Simulation summary

Formula & Space group & Method & Bulk elastic modulus [GPa] \\
\hline
KNaBaCu$_4$O$_8$ & Amm2, no. 38 & r2SCAN+U & 64 \\
Bi$_6$MoO$_{12}$ & R$\bar{3}$, no. 148 & r2SCAN & 69 \\
Cu$_2$SnP & R$\bar{3}$m, no. 166 & r2SCAN & 71 \\
Sc3CO2 & Immm & r2SCAN & 182 \\
NaGeSi$_2$As$_3$ & C2/m, no. 12 & r2SCAN+rVV10 & 29 \\
Cr$_5$Al$_8$ & I4/m, no. 87 & r2SCAN & 95 \\
CsRh$_{10}$Al$_8$Te$_2$ & P4/mmm, no. 123 & PBEsol & 89 \\
Ba$_4$Mn$_4$CrO$_3$(PO$_4$)(P$_2$O$_7$)$_3$ & P1, no. 1 & r2SCAN+U & 56 \\